When Be on Al's site next to interstitial H in zinc-blende AlAs in F-43m (charge 0, C3v symmetry, atom: the defect's H, with 1 As and 1 Be as neighbours) is calculated with DFT-r2SCAN, the As-H-Be angle is 179 degrees.